Computed values

Within AFQMC on cohesion (with the RPA's size correction), SrMg2Ga2N4 (Cm) is found to have a cohesive energy from auxiliary-field quantum Monte Carlo of 4.17 eV/atom and a proportion of the cohesion energy arising from correlation effects of 46.4 %.

Within r2SCAN+rVV10, orthorhombic Ra₂GeS₄ (Pnma) is found to have an E_form of -1.7 eV/atom.

tetragonal cesium potassium cobalt oxide Cs₂K₄Co₂O₅ (P4₂/mnm) was studied in HSE06, where its calculated bandgap energy equals 3.2 eV.

Within HSE06, hexagonal Sc₄SiN₃ (P6₃/mmc) is found to have an average volume per atom of 13 Å3/atom.